Compound & System & Theory & Remark & Result \\
\hline
a-GaZnO (Ga:Zn = 1:2) & O atom (bonded to 1 Ga and 2 Zn at 1.84 to 1.89 Å), defect-free, quenched sample 7 & r2SCAN with semicore states & such values missed their lab check; a learned potential made the glass & ¹⁷O quadrupole coupling constant (C_Q) 4.57 MHz \\
amorphous indium gallium zinc oxide with an atomic ratio of In:Ga:Zn = 2:3:1 & O atom (bonded to 3 In; 2.60 Å from the defect) at interstitial H (charge -1; as a hydroxyl; nearest metals Ga at 2.3 Å, Zn at 2.5 Å, Zn at 2.8 Å, Ga at 2.9 Å and In at 2.9 Å) & LAK on r2SCAN geometries & such values missed their lab check; a learned potential made the glass; it may ionize in a larger cell; metals trap two of the electrons, and in HSE06 such forms are almost never as stable as charge +1 & ¹⁷O quadrupole coupling constant (C_Q) 3.40 MHz \\
amorphous indium gallium zinc oxide with an atomic ratio of In:Ga:Zn = 3:2:1 & O atom (bonded to 2 In and 1 Ga; 3.13 Å from the defect) at an O vacancy holding one H (charge +1; as H on metal; the missing O was bonded to 2 In and 1 Ga; nearest metals In at 1.9 Å, In at 2.1 Å, Ga at 2.7 Å, Ga at 3.1 Å and Ga at 3.4 Å) & HSE06 on r2SCAN geometries & such values missed their lab check; a learned potential made the glass & ¹⁷O quadrupole coupling constant (C_Q) 3.89 MHz \\
a-InZnO (In:Zn = 5:1) & O atom (bonded to 1 In and 3 Zn; 2.80 Å from the defect) at interstitial H (charge -1; as H on metal; nearest metals Zn at 1.8 Å, In at 2.0 Å, In at 3.3 Å, In at 3.3 Å and In at 3.4 Å) & HSE06 on r2SCAN geometries & such values missed their lab check; a learned potential made the glass; usually not the lowest form at this charge & ¹⁷O quadrupole coupling constant (C_Q) -1.42 MHz \\
In2O3 in the amorphous phase & O atom (bonded to 4 In at 2.20 to 2.34 Å), defect-free, quenched sample 6 & r2SCAN with semicore states & such values missed their lab check; a learned potential made the glass & ¹⁷O quadrupole coupling constant (C_Q) -1.04 MHz \\
amorphous Ga-Zn oxide (Ga:Zn = 2:1) & O atom (bonded to 2 Ga and 1 Zn; 2.93 Å from the defect) at an O vacancy (charge +2; the missing O was bonded to 3 Ga; nearest metals Ga at 2.5 Å, Ga at 3.3 Å, Zn at 3.3 Å, Zn at 3.4 Å and Ga at 3.5 Å) & HSE06 on r2SCAN geometries & such values missed their lab check; a learned potential made the glass; includes a lasting rearrangement of the glass & ¹⁷O quadrupole coupling constant (C_Q) 4.89 MHz \\
a-InGaO (In:Ga = 2:1) & O atom (bonded to 1 In and 2 Ga at 1.88 to 2.12 Å), defect-free, quenched sample 7 & r2SCAN with semicore states & such values missed their lab check; a learned potential made the glass & ¹⁷O quadrupole coupling constant (C_Q) 3.80 MHz \\
amorphous In-Zn oxide (In:Zn = 2:1) & O atom (bonded to 3 In and 1 Zn; 2.89 Å from the defect) at an O vacancy with one H 3.1 Å away (charge -1; as H on metal; the missing O was bonded to 3 In; the metals nearest to the vacant site are In at 1.5 Å, In at 2.1 Å, In at 2.4 Å, Zn at 2.4 Å and In at 3.6 Å) & LAK on r2SCAN geometries & such values missed their lab check; a learned potential made the glass; it may ionize in a larger cell; metals trap two of the electrons, and in HSE06 such forms are almost never as stable as charge +1; includes a lasting rearrangement of the glass & ¹⁷O quadrupole coupling constant (C_Q) 2.69 MHz \\
amorphous Ga-Zn oxide (Ga:Zn = 1:5) & O atom (bonded to 4 Zn; 3.15 Å from the defect) at an O vacancy holding one H (charge -1; as H on metal; the missing O was bonded to 1 Ga and 3 Zn; nearest metals Ga at 1.7 Å, Zn at 1.8 Å, Zn at 2.3 Å, Zn at 2.6 Å and Zn at 3.1 Å) & LAK on r2SCAN geometries & such values missed their lab check; a learned potential made the glass; it may ionize in a larger cell; metals trap two of the electrons, and in HSE06 such forms are almost never as stable as charge +1 & ¹⁷O quadrupole coupling constant (C_Q) 2.69 MHz \\
a-InGaO (In:Ga = 1:1) & O atom (bonded to 3 In and 1 Ga at 1.94 to 2.38 Å), defect-free, quenched sample 6 & r2SCAN with semicore states & such values missed their lab check; a learned potential made the glass & ¹⁷O quadrupole coupling constant (C_Q) -2.01 MHz \\
low-density non-crystalline InGaZnO4 (mass density 5.53 g/cm³) & O atom (bonded to 3 Ga; 3.27 Å from the defect) at interstitial H (charge +1; as a hydroxyl; nearest metals Ga at 2.3 Å, Zn at 2.4 Å, Zn at 2.5 Å, Zn at 2.5 Å and Ga at 2.9 Å) & r²SCAN & such values missed their lab check; a learned potential made the glass; the sign means little, as η is near 1 & ¹⁷O quadrupole coupling constant (C_Q) 4.75 MHz; EFG asymmetry parameter η 0.92 \\
a-GaZnO (Ga:Zn = 1:1) & O atom (bonded to 1 Ga and 2 Zn; 1.69 Å from the defect) at interstitial H (charge +1; as a hydroxyl; nearest metals Zn at 2.2 Å, Zn at 2.5 Å, Ga at 2.7 Å, Zn at 2.7 Å and Ga at 2.8 Å) & r²SCAN & such values missed their lab check; a learned potential made the glass; includes a lasting rearrangement of the glass & ¹⁷O quadrupole coupling constant (C_Q) -4.29 MHz; EFG asymmetry parameter η 0.88 \\
amorphous In-Zn oxide (In:Zn = 1:1) & O atom (bonded to 1 In and 2 Zn; 3.27 Å from the defect) at an O vacancy holding one H (charge -1; as H on metal; the missing O was bonded to 1 In and 2 Zn; nearest metals Zn at 1.7 Å, Zn at 1.9 Å, In at 2.1 Å, Zn at 3.3 Å and Zn at 3.5 Å) & LAK on r2SCAN geometries & such values missed their lab check; a learned potential made the glass; it may ionize in a larger cell; metals trap two of the electrons, and in HSE06 such forms are almost never as stable as charge +1 & ¹⁷O quadrupole coupling constant (C_Q) 4.47 MHz \\
a-InZnO (In:Zn = 1:3) & O atom (bonded to 2 In and 2 Zn; to 1 In and 2 Zn without the defect; 3.33 Å from the defect) at interstitial H (charge +1; as a hydroxyl; nearest metals Zn at 2.3 Å, Zn at 2.5 Å, In at 2.6 Å, In at 2.9 Å and Zn at 2.9 Å) & r²SCAN & such values missed their lab check; a learned potential made the glass; includes a lasting rearrangement of the glass & ¹⁷O quadrupole coupling constant (C_Q) 3.12 MHz; EFG asymmetry parameter η 0.26 \\
amorphous In-Zn oxide (In:Zn = 1:2) & O atom (bonded to 4 Zn; 2.78 Å from the defect) at interstitial H (charge -1; as H on metal; nearest metals Zn at 1.9 Å, In at 1.9 Å, Zn at 1.9 Å, Zn at 3.2 Å and Zn at 3.2 Å) & r²SCAN & such values missed their lab check; a learned potential made the glass; usually not the lowest form at this charge; includes a lasting rearrangement of the glass & ¹⁷O quadrupole coupling constant (C_Q) 2.48 MHz; EFG asymmetry parameter η 0.66 \\
amorphous indium gallium zinc oxide with an atomic ratio of In:Ga:Zn = 1:2:1 & O atom (bonded to 1 In, 2 Ga and 1 Zn at 1.89 to 2.35 Å), defect-free, quenched sample 8 & r2SCAN with semicore states & such values missed their lab check; a learned potential made the glass & ¹⁷O quadrupole coupling constant (C_Q) 3.39 MHz \\
a-InGaO (In:Ga = 1:2) & O atom (bonded to 2 In and 1 Ga; 3.10 Å from the defect) (the higher in coupling of 2 such) at an O vacancy holding one H (charge -1; as H on metal; the missing O was bonded to 1 In and 2 Ga; nearest metals Ga at 1.8 Å, In at 2.1 Å, Ga at 2.4 Å, In at 3.0 Å and Ga at 3.6 Å) & r²SCAN & such values missed their lab check; a learned potential made the glass; it may ionize in a larger cell; metals trap two of the electrons, and in HSE06 such forms are almost never as stable as charge +1 & ¹⁷O quadrupole coupling constant (C_Q) 5.22 MHz; EFG asymmetry parameter η 0.71 \\
amorphous indium gallium zinc oxide with an atomic ratio of In:Ga:Zn = 5:1:6 & O atom (bonded to 1 In, 1 Ga and 2 Zn; 2.51 Å from the defect) at an O vacancy (charge +2; the missing O was bonded to 1 In, 1 Ga and 2 Zn; nearest metals Zn at 1.9 Å, Zn at 2.2 Å, Ga at 2.4 Å, In at 2.6 Å and Zn at 3.1 Å) & LAK on r2SCAN geometries & such values missed their lab check; a learned potential made the glass; the sign means little, as η is near 1 & ¹⁷O quadrupole coupling constant (C_Q) -3.42 MHz \\
amorphous indium gallium zinc oxide with an atomic ratio of In:Ga:Zn = 1:4:1 & O atom (bonded to 1 In, 1 Ga and 1 Zn; 2.77 Å from the defect) at interstitial H (charge +1; as a hydroxyl; nearest metals Ga at 2.3 Å, Zn at 2.3 Å, Ga at 2.4 Å, Ga at 2.5 Å and In at 2.8 Å) & HSE06 on r2SCAN geometries & such values missed their lab check; a learned potential made the glass & ¹⁷O quadrupole coupling constant (C_Q) 5.67 MHz \\
a-InGaO (In:Ga = 3:1) & O atom (bonded to 4 In at 2.08 to 2.48 Å), defect-free, quenched sample 5 & LAK on r2SCAN geometries & such values missed their lab check; a learned potential made the glass & ¹⁷O quadrupole coupling constant (C_Q) 3.02 MHz \\
a-InZnO (In:Zn = 1:5) & O atom (bonded to 4 Zn; 3.20 Å from the defect) at an O vacancy (charge +2; the missing O was bonded to 2 In and 2 Zn; nearest metals Zn at 2.0 Å, In at 2.4 Å, Zn at 2.6 Å, In at 2.9 Å and Zn at 3.3 Å) & r²SCAN & such values missed their lab check; a learned potential made the glass & ¹⁷O quadrupole coupling constant (C_Q) -1.45 MHz; EFG asymmetry parameter η 0.86 \\
amorphous indium gallium zinc oxide with an atomic ratio of In:Ga:Zn = 1:3:2 & O atom (bonded to 2 Ga and 1 Zn; 2.78 Å from the defect) (the higher in coupling of 2 such) at interstitial H (charge +1; as a hydroxyl; nearest metals Ga at 2.3 Å, Ga at 2.4 Å, Zn at 2.5 Å, Zn at 2.9 Å and Ga at 3.1 Å) & HSE06 on r2SCAN geometries & such values missed their lab check; a learned potential made the glass; includes a lasting rearrangement of the glass & ¹⁷O quadrupole coupling constant (C_Q) 6.14 MHz \\
a-GaZnO (Ga:Zn = 5:1) & O atom (bonded to 2 Ga and 1 Zn; 2.92 Å from the defect) at interstitial H (charge -1; as a hydroxyl; nearest metals Zn at 2.5 Å, Ga at 2.5 Å, Ga at 2.5 Å, Ga at 2.6 Å and Ga at 2.8 Å) & HSE06 on r2SCAN geometries & such values missed their lab check; a learned potential made the glass; metals trap two of the electrons; includes a lasting rearrangement of the glass & ¹⁷O quadrupole coupling constant (C_Q) 5.31 MHz \\
amorphous indium gallium zinc oxide with an atomic ratio of In:Ga:Zn = 4:1:1 & O atom (bonded to 2 In and 1 Zn; 3.20 Å from the defect) at interstitial H (charge +1; as a hydroxyl; nearest metals In at 2.7 Å, Zn at 2.7 Å, Zn at 2.8 Å, In at 2.8 Å and In at 2.9 Å) & HSE06 on r2SCAN geometries & such values missed their lab check; a learned potential made the glass & ¹⁷O quadrupole coupling constant (C_Q) 4.52 MHz \\